First-principles data

crystal & functional & remark & result \\
\hline
tetragonal ZnGeP2 (110)/cubic AlP (110) heterointerface & r2SCAN+rVV10 with HSE06 band edges & not checked against measurements & valence-band edge of ZnGeP2 above that of AlP 0.73 eV; conduction-band edge of ZnGeP2 above that of AlP 0.34 eV \\
Tl (0001)/scheelite-type CaMoO4 (001) interface & r2SCAN+rVV10 & - & vertical distance across the interface 2.85 angstrom \\